Simulation summary

Task: estimate the LC-ωPBE result for a near-interface C dangling bond backed by three Si, SiO<sub>2</sub> on 4H-SiC(11-20) (0.8 Å into the 4H-SiC from interface 2, total charge 0, reaction: C• + H2 → C-H + H) (remark: one path at one site in one model; the same calculation in HSE06 missed its lab check).
Answer: forward barrier 0.97 eV, reverse barrier 0.86 eV and reaction energy (final less initial state) 0.11 eV

Q: What does LC-ωPBE give for a Si dangling bond (three Si back-bonds) near the interface of SiO<sub>2</sub> on Si<sub>0.75</sub>Ge<sub>0.25</sub>(001) coherently strained to Si (0.8 Å into the Si0.75Ge0.25 from interface 2, total charge 0, reaction: Si• + NH3 → Si-NH2 + H) (remark: one path at one site in one model; the bonds that change differ from those named; the released atom ends up bonded, not free; not checked against measurements)?
A: The forward barrier is 1.65 eV.

Q: What does HSE06 give for near-interface oxygen vacancy in a-Al<sub>2</sub>O<sub>3</sub>/a-In<sub>3</sub>GaZn<sub>2</sub>O<sub>8</sub> (0.4 Å into the amorphous In3GaZn2O8 from interface 1, total charge 0, reaction: the O vacancy + H2 → 2 H on its cations) (remark: one path at one site in one model; not checked against measurements)?
A: The forward barrier is 0.83 eV, the reverse barrier is 1.39 eV and the reaction energy (final less initial state) is -0.55 eV.

Task: estimate the r2SCAN result for a threefold-coordinated Si atom (O_3≡Si•) near the interface of SiO<sub>2</sub> on Si(001) (model 2) (2.6 Å into the amorphous SiO2 from interface 1, total charge 0, reaction: Si-H → bare Si + H on a nearby anion) (remark: one path at one site in one model; the same calculation in HSE06 missed its lab check).
Answer: forward barrier 3.59 eV

Task: estimate the r2SCAN result for a regular Si-O bond near the interface of monoclinic HfO2(001) on amorphous SiO2 (0.6 Å into the amorphous SiO2 from interface 1, total charge 0, reaction: Si-O + H2O → Si-OH + H-O) (remark: one path at one site in one model; the bonds that change differ from those named; not checked against measurements).
Answer: forward barrier 1.44 eV, reverse barrier 1.42 eV and reaction energy (final less initial state) 0.02 eV

Task: estimate the HISS result for near-interface oxygen vacancy in a-Al<sub>2</sub>O<sub>3</sub>/a-InGa<sub>3</sub>Zn<sub>2</sub>O<sub>8</sub> (5.1 Å into the amorphous Al2O3 from interface 2, total charge +1, reaction: H in the O vacancy → the vacancy + H on a nearby anion) (remark: one path at one site in one model; not checked against measurements).
Answer: forward barrier 2.08 eV

Q: What does HISS give for a Ge dangling bond (backed by two Ge and one O) near the interface of GeO2 on Ge(001) (0.9 Å into the Ge from interface 1, total charge 0, reaction: Ge-H + H2O → Ge-OH + H2) (remark: one path at one site in one model; an end point may not be fully relaxed; more than one step, with one saddle converged; the path dips below its start; not checked against measurements)?
A: The forward barrier is 1.23 eV.

Q: What does HISS give for a regular Zn-O bond near the interface of amorphous SiO2 on amorphous InGaZnO4 (model 2) (0.1 Å into the amorphous SiO2 from interface 1, total charge 0, reaction: Zn-O + HF → Zn-F + H-O) (remark: one path at one site in one model; an end point may not be fully relaxed; may include a change elsewhere in the stack; not checked against measurements)?
A: The forward barrier is 0.61 eV, the reverse barrier is 1.07 eV and the reaction energy (final less initial state) is -0.46 eV.

Q: What does HISS give for near-interface oxygen vacancy in a-Hf<sub>0.5</sub>Zr<sub>0.5</sub>O<sub>2</sub>/a-SiO<sub>2</sub> (0.3 Å into the amorphous Hf0.5Zr0.5O2 from interface 1, total charge +1, reaction: H in the O vacancy → the vacancy + H on a nearby anion) (remark: one path at one site in one model; an end point may not be fully relaxed; not checked against measurements)?
A: The forward barrier is 2.32 eV.

Task: estimate the HSE06 result for near-interface oxygen vacancy in a-HfO<sub>2</sub>/a-In<sub>3</sub>GaZn<sub>2</sub>O<sub>8</sub> (6.3 Å into the amorphous In3GaZn2O8 from interface 2, total charge +1, reaction: H in the O vacancy → the vacancy + H on a nearby anion) (remark: one path at one site in one model; may include a change elsewhere in the stack; not checked against measurements).
Answer: forward barrier 1.41 eV

Q: What does HISS give for a near-interface N dangling bond with three Ga back bonds for Si3N4 on polar-oriented GaN (0.8 Å into the GaN from interface 2, the N face, (000-1), of GaN against Si3N4, total charge +1, reaction: N-H + H on an anion → bare N + H2) (remark: one path at one site in one model; more than one step, with one saddle converged; a lower spin state wasn't relaxed; not checked against measurements)?
A: The forward barrier is 6.08 eV.

Q: What does RPBE give for a Si dangling bond (backed by three Si) near the interface of Si2N2O on Si(001) (1.0 Å into the Si from interface 2, total charge 0, reaction: Si• + HF → Si-F + H) (remark: one path at one site in one model; a route with other bond changes is lower; the released atom ends up bonded, not free; not checked against measurements)?
A: The forward barrier is 0.91 eV and the reverse barrier is 1.32 eV.